First-principles data

1. B2NP (space group R3m), (11-20) surface, 7.3 Å thick film: DFT (PBEsol) conduction band minimum below the vacuum level 4.92 eV
2. Ta2Se8I (space group I422), Te_{I} center, sublattice concentration 1/4: PET-OMAD-S (machine-learned potential) substitutional energy 1.20 eV
3. NaScSTe (space group R3m): PET-OMAD-S (machine-learned potential) average volume per atom 23.5 Å^3/atom
4. MgCdGa4O8 (magnesium cadmium gallium oxide) (space group F-43m): PBE+D3(BJ) calculated largest gap near EF 2.151 eV, calculated highest occupied to lowest unoccupied eigenvalue gap 2.151 eV
5. alpha-cristobalite GeO2 (space group P41212): DFT (PBEsol) lattice parameter along the a axis 4.961 Å, unit-cell edge length c 7.166 Å [experiment: a = 4.99, c = 7.06 Å (α-cristobalite type)]
6. intermetallic Li3In (space group Fm-3m), (110) surface, 7.0 Å thick film: DFT (PBEsol) WF 3.26 eV
7. TaNbVN3 (tantalum niobium vanadium nitride) (space group R3), Hf_{Ta} center, sublattice concentration 1/4: DFT (PBE) (remark: doubtful) density of states N(E) averaged over approximately EF ± 0.4 eV 0.235 states/eV per atom
8. Janus SnSSe (space group P3m1), sheet, 2 layers: DFT-LDA electron band mass 0.32 m0